formula; space group; method; density [g/cm³]; mean distance to the nearest neighbour [Å]; lattice constant a [Å]; lattice constant b [Å]; lattice constant c [Å]; β of the conventional cell [°]
NaBiZr2O6; C2/m, monoclinic; HSE; 5.054; 2.052; 11.21; 5.741; 5.663; 113.1